According to HSE06 hybrid DFT, lead pyrotantalate (C2/m, no. 12) has a formation energy of -2.28 eV per atom.
According to OFR2, ordered AuCu2Mg0.5Zn0.5 (C222, no. 21) has a formation energy of -0.15 eV per atom.